compound	symmetry	case	functional	remark	result
hydroxylated rutile SnO2(110), with 4.7 terminal OH and 4.7 bridging OH per nm²	-	O atom (in C2H8NOSn; bonded to H and Sn) of the adsorbed product of the step (O)2Sn(NMe2)2* + H2O → (O)2Sn(NMe2)(OH)* + HNMe2 (earlier: Sn(NMe2)4 binds at O-H and loses NMe2 as HNMe2, then the grafted group loses NMe2 as HNMe2 to another O-H), coverage 0.78 per nm²	r2SCAN on r2SCAN+rVV10 geometries	one NMe2 had taken a further hydrogen beforehand, which the equation doesn't show; the product may have lower forms	ground-state q_Bader(O) -1.25 e; q_Bader(O) with the core hole (hole charge included) -0.76 e; Bader electrons gained by the adsorbate upon core-hole creation (overestimates the charge transfer) 0.25
WCl5* → WCl4* + Cl* on H-precovered, Si-terminated tetragonal WSi2(112) (7.2 H/nm²)	-	1.24 nm² cell	harmonic transition-state theory on rev-vdW-DF2	this method missed its lab check on clean surfaces' barriers; the layer rearranges into a higher form than its reference, and a lower one may exist; the surface itself rearranges; may be too fast, as any rise to the separated fragments isn't counted	decadic logarithm of the forward rate coefficient in s⁻¹ at 200 °C 6.5; decadic logarithm of the forward rate coefficient in s⁻¹ at 300 °C 7.5; decadic logarithm of the forward rate coefficient in s⁻¹ at 400 °C 8.2
IrO2 (iridium oxide)	No. 136	Ag atom occupying an Ir lattice site, rich limits set by the pure elements or spontaneous vacancies, ignoring other compounds	PBEsol on r2SCAN geometries	not checked against measurements	Ag impurity formation energy in the Ir-rich limit, referenced to bulk Ag 2.69 eV; Ag impurity formation energy in the O-rich limit, referenced to bulk Ag 0.04 eV
Ir(C2H4)2(2,4-pentanedionate) adsorbed on Ir(211) with a precoverage of 2.2 Si per nm²	-	1.82 nm² cell, acac: acetylacetonate	rev-vdW-DF2	an adsorbed state may be short-lived	d(Ir–O) in the adsorbate 2.26 Å; d_max(C-O) within the adsorbate 1.35 Å
clean AlN(000-1) with a 2×2 Al-adatom reconstruction	-	neutral Y atom on Al's site, 1.00 nm² cell	rev-vdW-DF2//r2SCAN+rVV10	r2SCAN+rVV10 missed its lab check	energy of segregation from the sixth atomic layer into an adatom's place, negative when favourable -3.12 eV; segregation energy from the 6th to the 2nd atomic layer, negative if favorable -2.32 eV; segregation energy to the 4th atomic layer from the 6th (negative = energetically favored) -0.06 eV
Si-terminated ZrSi2(021) slab with Cu substituted at one Si site 0.4 Å below the surface	-	axes c < a < b, Cu relaxes off the site	rev-vdW-DF2	-	Cu–Zr nearest-neighbour distance 2.91 Å
bare (110) face of GaAs	-	surface As atom (bonded to 3 Ga, and to Ga of the adsorbate; 0.2 Å below the adsorbate-free surface's top heavy atom) beside intact adsorbed GaEt3, coverage 0.74 per nm²	r2SCAN ΔSCF on r2SCAN+rVV10 geometries	its lab check passed, but had no case like this; at best metastable, as a reacted form is lower	arsenic 3d5/2 core-electron binding energy shift (ΔCEBE) from the same level in the substrate 0.02 eV; As 3d5/2 CLS in the initial-state approximation, relative to the substrate peak -0.12 eV; ΔBE_final(As 3d5/2) vs. substrate peak 0.14 eV
bixbyite indium oxide	-	P interstitial, charge +5, no free-carrier scattering	PBEsol (partly with r2SCAN force constants) + T-matrix and Boltzmann transport	the same calculation in r2SCAN missed its lab check on dopants that give free carriers; the defect's scattering is probably a little low; rough, as it's largely extrapolated to long waves; rough, as an atom is too loosely held to be harmonic	phonon heat conductivity for 1 × 10²¹ defects per cubic centimeter at 300 K 1.61 W/m·K
additional C atom in a-TaC	-	in one cell, at the most stable site, with nearby atoms Ta 2.04, Ta 2.11, Ta 2.23, Ta 2.25, Ta 2.28 Å away	r2SCAN	a learned potential made the glass	ν_min of the three C modes (host fixed) 426 cm^-1; C vibrational frequency (host atoms fixed, middle of three modes) 557 cm^-1; vibration frequency of the stiffest of the three carbon modes in a static host 825 cm^-1
amorphous mixed oxide of indium, gallium and zinc in the atomic proportions 2:1:3	-	O atom (bonded to 3 In and 1 Zn; 3.31 Å from the defect) at an O vacancy holding one H (charge -1; as H on metal; the missing O was bonded to 2 In and 1 Ga; nearest metals In at 1.9 Å, Ga at 1.9 Å, In at 2.4 Å, Zn at 2.6 Å and Zn at 3.3 Å)	r2SCAN	not checked against measurements; a learned potential made the glass; it may ionize in a larger cell; metals trap two of the electrons, and in HSE06 such forms are almost never as stable as charge +1; without the cell's charged background, about 0.2 eV higher per unit of positive charge; with the core hole its sign may differ	ΔEB(O 1s, initial state) with respect to the pristine-film O average -0.43 eV; defect-induced initial-state shift in the O 1s binding energy of the same atom -0.12 eV
the reaction SiC(CH3)(NCH3)2* → Me-amd* + Si* on Ni/Si-terminated NiSi(010) (axes b < a < c)	-	Me-amd: N,N'-dimethylacetamidinate	harmonic transition-state theory on rev-vdW-DF2	this method missed its lab check on barriers; the surface itself rearranges; a pose that displaces a surface atom is lower	decadic logarithm of the forward rate coefficient in s⁻¹ at 200 °C 10.6; decadic logarithm of the forward rate coefficient in s⁻¹ at 300 °C 11.0; decadic logarithm of the forward rate coefficient in s⁻¹ at 400 °C 11.4
TaSi2	P6222	H trapped at a vacancy of Ta, H next to 2 Si and 1 Ta, including the vacancy's formation, H taken from H2 gas, removed Ta referred to the pure element	r2SCAN+rVV10 on rescaled r2SCAN geometries	not checked against measurements	E_sol (no ZPE) 3.86 eV; energy of solution corrected for zero-point vibrations using r2SCAN frequencies 3.90 eV
amorphous Ga-Zn-O with Ga:Zn = 1:1	-	H atom (neighbours Ga at 1.60 Å (which has 3 O), Zn at 1.73 Å (3 O); nearest O at 2.68 and 2.75 Å) at an O vacancy holding one H (charge +1; as H on metal; the missing O was bonded to 2 Ga and 1 Zn; nearest metals Ga at 1.6 Å, Ga at 2.0 Å, Zn at 2.5 Å, Zn at 3.1 Å and Zn at 3.3 Å)	LAK on r2SCAN geometries	such values missed their lab check, which had only other elements; a learned potential made the glass	²H quadrupole coupling constant C_Q 0.082 MHz; quadrupolar asymmetry parameter ηQ 0.32
BN	F-43m	B on N's site, charge -1, spin 1/2, about C3v symmetry, nucleus: B with 4 N at 1.56 to 1.57 Å, 4.02 Å from the atom with the most spin, mean of 3 alike	HSE06	-	¹¹B nuclear quadrupole coupling eQV_zz/h -0.08 MHz; net unpaired spin inside the atomic Voronoi polyhedron 0.011 electrons; s-projected spin magnetization within the atom's PAW sphere 0.002 electrons; p contribution to the site's PAW-sphere spin magnetisation 0.008 electrons
SiH2(GeH3)-GeH3 + HO2⁻ reaction in aqueous solution (Si–Ge bond oxidation, SiGe cluster model)	-	4 further explicit waters, etchant at 1 mol/L, multistep oxidation	ωB97M-V/SMD//B3LYP-D4	this method missed its lab check; ωB97M-V's barriers for Ge and SiGe are far above those from measured etch rates	gas-phase electronic contribution to ΔG‡ at 25 °C -73.1 kJ mol⁻¹; solvation part of ΔG_act (continuum model, T = 25 °C) 74.3 kJ mol⁻¹; ΔZPE term of the free-energy barrier ΔG‡ at 25 °C -0.2 kJ mol⁻¹; thermal enthalpy contribution to the Gibbs free energy of activation at 25 °C 3.7 kJ mol⁻¹; entropic barrier −TΔS‡ at 25 °C 45.4 kJ mol⁻¹
an N vacancy with added 2 H near the interface of pseudomorphic Al0.25Ga0.75N on GaN(0001)	-	1.0 Å into the Al0.25Ga0.75N from interface 1, the Ga face, (0001), of GaN against Al0.25Ga0.75N	HSE06	one site in one model; this method missed its lab check	+3/+1 trap level above the GaN valence band edge 1.01 eV